DFT results

| Formula | Symmetry | Theory | Result |
|---|---|---|---|
| FrMnF6 (francium manganese fluoride) | Pbca, orthorhombic | r2SCAN+U | formation energy from the elements -2.4 eV per atom |
| ScTiRh2 intermetallic | I4/mmm, tetragonal | r2SCAN | mass density 7.94 g cm⁻³; energy relative to the most stable decomposition products 45 meV/atom; cohesion energy 5.80 eV per atom; total DOS at the Fermi energy 0.74 per eV per atom |
| Hf3AlO (hafnium aluminum oxide) | Pm-3m, cubic | PBE | net spin moment 0.0 μB per atom |
| BaSrAgRuO5 | Pmmm, orthorhombic | r2SCAN linear response | θ_CW (linear response) -499 K |
| Ni(NH3)2Cl2 | Cm, monoclinic | r2SCAN+rVV10 | mass density 2.34 g cm⁻³; energy relative to the most stable decomposition products 41 meV/atom; cohesion energy 3.47 eV per atom |
| K2Pb2Si2O7 | P-3, trigonal | PBE | cell volume per atom 17 A^3/atom |
| cubic perovskite CsMnF3 | - | r2SCAN | net spin moment 0.0 μB per atom |
| GaOs2O6 (gallium osmium oxide) | P42/mnm, tetragonal | PBEsol | theoretical electronic band gap 0.0 eV |